CdZnTe2 (Cm), interstitial H, in the growth that favours it most by r2SCAN+rVV10 with HSE06 band edges → formation energy in the +1 charge state with the Fermi level at the valence band maximum 1.22 eV, formation energy in the -1 charge state with the Fermi level at the valence band maximum 3.03 eV
(102)-oriented chalcopyrite CuBSe₂ surface (No. 122), top layer Se, then Cu₂B₂Se₂, from the bulk band edges by DFT (r2SCAN) → electron affinity 3.31 eV
silver metaphosphate (AgPO₃) (No. 14), (10-2) surface, top layer O, then O and AgO by DFT (r2SCAN) → surface energy σ 0.25 J/m2
rubidium triiodide (RbI₃) (No. 62), rubidium vacancy by r2SCAN+rVV10 with HSE06 band edges → number of unpaired electrons per defect of charge +1 0.00, number of unpaired electrons per defect of charge 0 1, number of unpaired electrons per defect of charge -1 0.00
Ba₆PtP₂ (No. 12) by r2SCAN+rVV10 → E_exf 35.3 meV Å⁻², energy of exfoliation 217 meV per atom, monolayer DOS at E_F 0.94 per eV per atom, work function of the layer 2.71 eV, layer thickness between outermost atomic planes 3.47 Å
BaNiO₂ (No. 63), lanthanum replacing barium by hybrid DFT (HSE06) → E(+/0) - E_VBM 1.83 eV, E_CBM - E(+/0) 0.85 eV
RuIrO₄ (No. 109), neutral ruthenium vacancy, in the ruthenium-rich limit by DFT (r2SCAN) → unrelaxed formation energy E_f 6.17 eV, Δμ_tot 2.5 Bohr magnetons
m-hafnium oxide, carbon replacing oxygen complexed with fluorine replacing oxygen by PBE0 (remark: C_O–F_O(+5) may not be converged) → E(5+/4+) - E_VBM 2.55 eV
Ba2CaAl2As4 (C2/m), La on Ba's site, in the growth that favours it most by r2SCAN+rVV10 with HSE06 band edges → formation energy in the +1 charge state with the Fermi level at the valence band maximum 0.06 eV, formation energy in the 0 charge state with the Fermi level at the valence band maximum 0.88 eV
2H-tungsten diselenide by r2SCAN+rVV10 with HSE06 band edges → p-type Fermi-level pinning energy relative to the valence band maximum -2.03 eV, n-type doping limit (E_CBM − E_F) -1.04 eV
(001)-oriented CeMg surface (No. 123), top layer a half-occupied layer of Mg, then Ce by DFT (r2SCAN) → electron work function 3.38 eV
delafossite AgFeO2 (R-3m), (01-12) surface, ending in O over AgFe, from the bulk band edges by hybrid DFT (HSE06) → valence band maximum below the vacuum level 6.13 eV
Ag₂CdSiTe₂Se₂ (No. 5), small hole polaron by r2SCAN+rVV10 (remark: no self-trapped carrier was found) → trapping energy E_trap 0.00 eV
C6H3N2SBr (P-1), Br vacancy by DD-RSH-CAM → E(0/-) - E_VBM 4.14 eV, E_CBM - E(0/-) 0.33 eV
Ru2Si3 (Pbcn), (100) surface, ending in Si over Si and Ru, from the bulk band edges by hybrid DFT (HSE06) → valence band maximum below the vacuum level 5.20 eV
Er₂HfS₅ (No. 62), small hole polaron by DFT (r2SCAN) (remark: no self-trapped carrier was found) → trapping energy E_trap 0.00 eV